First-principles data

[HISS] monoclinic hafnium(IV) oxide, N replacing O (NO), O sublattice position coordinated by 3 Hf atoms, mean separation 2.08 Å, total spin magnetization 0 μB (charge state +3), 1 μB (charge state +2), metastable state of the +2 defect (remark: one charge is never the lowest (negative U); this method missed its lab check): (+3/+2) triple donor level above the valence band = 1.89 eV, (+3/+2) triple donor level below the conduction band = 4.69 eV
[DD-PBE0] O-vacancy defect in an a-In-Zn-O film composition of In:Zn = 2:1 (atomic), model 3 (168 atoms/cell), Fermi level at EC, reservoir ½O₂ (remark: a learned potential made the glass; not checked against measurements): minimum formation energy among the sites for charge 0 = 2.06 eV